Calculated properties

compound	space group	method	energy of formation [eV/atom]
monoclinic Ag6In3Zn	No. 11	r2SCAN	-0.03
triclinic BOS	No. 1	r²SCAN+rVV10	-1.50
monoclinic Al2K2Sb3	No. 14	r²SCAN+rVV10	-0.49
orthorhombic MnMo5V6	No. 71	r2SCAN	-0.12